Calculated properties

According to r²SCAN+DMFT at 600 K, paramagnetic, MgVSe2 in Pmma, #51 (double counting: following, bands: r2scan, kelvin: 600) has a PM-phase electronic gap within DMFT of 1.6 eV, a largest screened local moment along one axis from paramagnetic DMFT of 2.93 μ_B and a largest single-axis instantaneous local moment from dynamical mean-field theory of 3.04 μ_B. At the PBEsol+DMFT at 600 K, paramagnetic level, Li5Mn7O16 in P2/m, #10 (double counting: following, bands: pbesol, kelvin: 600) shows a PM-phase electronic gap within DMFT of 1.0 eV, a largest screened local moment along one axis from paramagnetic DMFT of 3.87 μ_B and a largest single-axis instantaneous local moment from dynamical mean-field theory of 3.96 μ_B. According to PBEsol+DMFT at 600 K, paramagnetic, V2SiO4 in Fd-3m, #227 (double counting: following, bands: pbesol, kelvin: 600) has a PM-phase electronic gap within DMFT of 2.6 eV, a largest screened local moment along one axis from paramagnetic DMFT of 2.87 μ_B and a largest single-axis instantaneous local moment from dynamical mean-field theory of 2.96 μ_B. At the PBEsol+DMFT at 600 K, paramagnetic level, BaCrS3 in Immm, #71 (double counting: following, bands: pbesol, kelvin: 600) shows a PM-phase electronic gap within DMFT of 0.0 eV, a correlation-induced mass enhancement calculated with DMFT of 2.26, an electronic specific heat coefficient γ per formula unit from dynamical mean-field theory of 6.6 mJ/(mol K²), a largest screened local moment along one axis from paramagnetic DMFT of 1.07 μ_B and a largest single-axis instantaneous local moment from dynamical mean-field theory of 2.06 μ_B. According to r²SCAN+DMFT at 600 K, paramagnetic, VB2O4 in P2_1, #4 (double counting: following, bands: r2scan, kelvin: 600) has a PM-phase electronic gap within DMFT of 4.2 eV, a largest screened local moment along one axis from paramagnetic DMFT of 2.96 μ_B and a largest single-axis instantaneous local moment from dynamical mean-field theory of 3.01 μ_B. At the r²SCAN+DMFT at 600 K, paramagnetic level, PbNi2HfO6 in R3, #146 (double counting: following, bands: r2scan, kelvin: 600) shows a PM-phase electronic gap within DMFT of 1.9 eV, a largest screened local moment along one axis from paramagnetic DMFT of 1.88 μ_B and a largest single-axis instantaneous local moment from dynamical mean-field theory of 1.91 μ_B. At the PBEsol+DMFT at 600 K, paramagnetic level, Pr2CoO4 in Cmce (double counting: following, kelvin: 600) (remark: 4f levels left out; 4f moments left out) shows a PM-phase electronic gap within DMFT of 1.6 eV, a largest screened local moment along one axis from paramagnetic DMFT of 2.81 μ_B and a largest single-axis instantaneous local moment from dynamical mean-field theory of 2.85 μ_B. According to PBEsol+DMFT at 600 K, paramagnetic, LiCuMn2O4 in C2/m, #12 (double counting: following, bands: pbesol, kelvin: 600) has a PM-phase electronic gap within DMFT of 1.5 eV, a largest screened local moment along one axis from paramagnetic DMFT of 3.90 μ_B and a largest single-axis instantaneous local moment from dynamical mean-field theory of 3.98 μ_B. At the PBEsol+DMFT at 600 K, paramagnetic level, MgFe4O5 in P-1, #2 (double counting: following, bands: pbesol, kelvin: 600) shows a PM-phase electronic gap within DMFT of 2.5 eV, a largest screened local moment along one axis from paramagnetic DMFT of 3.86 μ_B and a largest single-axis instantaneous local moment from dynamical mean-field theory of 3.88 μ_B. At the PBEsol+DMFT at 600 K, paramagnetic level, MnSi2B2O8 in P321, #150 (double counting: following, bands: pbesol, kelvin: 600) shows a PM-phase electronic gap within DMFT of 6.8 eV, a largest screened local moment along one axis from paramagnetic DMFT of 4.90 μ_B and a largest single-axis instantaneous local moment from dynamical mean-field theory of 4.91 μ_B. At the PBEsol+DMFT at 600 K, paramagnetic level, NiHf(BO3)2 in R-3, #148 (double counting: following, bands: pbesol, kelvin: 600) shows a PM-phase electronic gap within DMFT of 5.2 eV, a largest screened local moment along one axis from paramagnetic DMFT of 1.89 μ_B and a largest single-axis instantaneous local moment from dynamical mean-field theory of 1.92 μ_B. According to PBEsol+DMFT at 600 K, paramagnetic, Li5Fe3O8 in C2 (double counting: following, bands: pbesol, kelvin: 600) has a PM-phase electronic gap within DMFT of 0.8 eV, a largest screened local moment along one axis from paramagnetic DMFT of 4.61 μ_B and a largest single-axis instantaneous local moment from dynamical mean-field theory of 4.64 μ_B. At the r²SCAN+DMFT at 600 K, paramagnetic level, CrTiO4 in Cmmm, #65 (double counting: following, bands: r2scan, kelvin: 600) shows a PM-phase electronic gap within DMFT of 0.0 eV, a largest screened local moment along one axis from paramagnetic DMFT of 1.96 μ_B and a largest single-axis instantaneous local moment from dynamical mean-field theory of 2.33 μ_B. According to PBEsol+DMFT at 600 K, paramagnetic, MnZrO3 in R3c, #161 (double counting: following, bands: pbesol, kelvin: 600) has a PM-phase electronic gap within DMFT of 4.2 eV, a largest screened local moment along one axis from paramagnetic DMFT of 4.83 μ_B and a largest single-axis instantaneous local moment from dynamical mean-field theory of 4.85 μ_B.